Computed values

GGA-PBE gives orthorhombic ordered Hf0.25Zr0.75S2 (No. 65) a theoretical bandgap of 0.00 eV.